Calculations on tetragonal magnesium osmium phosphide Mg2Os2P (space group No. 127) with r2SCAN yield an atomic volume of 16.1 Å³ per atom. With PBEsol, we obtain for tetragonal ordered ZnS0.5Se0.5 (space group No. 115) ((001) biaxial strain, ε = +1.6%) an atomic volume of 21.0 Å³ per atom. With GAM, we obtain for chalcopyrite CdGeAs2 (space group No. 122) (uniaxial strain ε = +1.5% along [110]) an atomic volume of 27.8 Å³ per atom. With PBEsol, we obtain for tetragonal intermetallic Rh2AgZn3 (space group No. 123) an atomic volume of 13.8 Å³ per atom. With r2SCAN, we obtain for rhombohedral rubidium gold bromide Rb2AuBr (space group No. 160) an atomic volume of 41.8 Å³ per atom. Calculations on rhombohedral AlIn3Sb2As2 (space group No. 160) with MACE-MPA-0 (machine-learned potential) yield an atomic volume of 31.0 Å³ per atom. With HSE06+D3, we obtain for β-InSe (uniaxial strain ε = +1% along [1-100]) an atomic volume of 30.4 Å³ per atom. With PET-MAD-S 1.6 (machine-learned potential), we obtain for SrCa5Ga4As8 (space group C2) an atomic volume of 24.8 Å³ per atom. With PBEsol, we obtain for orthorhombic ordered Ta0.5Nb0.5Au4 (space group No. 65) an atomic volume of 17.0 Å³ per atom. With MACE-MPA-0 (machine-learned potential), we obtain for monoclinic PbSn4GeSi2 (space group No. 8) an atomic volume of 29.9 Å³ per atom. Calculations on orthorhombic intermetallic SrAuZn3 (space group No. 42) with PBEsol yield an atomic volume of 20.1 Å³ per atom. Calculations on rhombohedral titanium cobalt platinum germanide Ti3CoPt2Ge3 (space group No. 155) with PBEsol yield an atomic volume of 14.4 Å³ per atom. With r2SCAN, we obtain for monoclinic Al2Sc2InYN6 (space group No. 8) an atomic volume of 11.1 Å³ per atom. With PBEsol, we obtain for KNa2POS3 (space group Cm) (at 0.5 GPa) an atomic volume of 21.3 Å³ per atom. Calculations on tetragonal intermetallic Ag5Cu (space group No. 123) with r2SCAN yield an atomic volume of 16.3 Å³ per atom. With MACE-MPA-0 (machine-learned potential), we obtain for rhombohedral gadolinium scandium oxide GdScO2 (space group No. 166) (pressure: 4 GPa) an atomic volume of 17.2 Å³ per atom.